{"compound": "GaN (wurtzite), Zn content 8.33% and Hf content 8.33% of cation sites", "system": "(0001) film, +2% biaxial strain, one Ga40Zn4Hf4N48 SQS", "method": "r²SCAN+rVV10", "remark": "this method missed its lab check", "optical dielectric constant normal to the c-axis": 5.80, "ε∞,∥": 5.91}
{"compound": "ZnO (wurtzite), Na content 16.7% and Y content 16.7% of cation sites", "system": "cell and ions relaxed to zero stress, single Zn32Na8Y8O48 SQS cell", "method": "PBEsol", "remark": "the same calculation in r2SCAN+rVV10 missed its lab check", "optical dielectric constant normal to the c-axis": 4.37, "ε∞,∥": 4.45}
{"compound": "vacancy-compensated Li-doped wurtzite ZnO (Li on 4.17% of cation sites, vacancies on 2.08% of O sites)", "system": "cell and ions relaxed to zero stress, single Zn46Li2O47 SQS cell", "method": "r2SCAN", "remark": "the same calculation in r2SCAN+rVV10 missed its lab check", "optical dielectric constant normal to the c-axis": 4.26, "ε∞,∥": 4.30}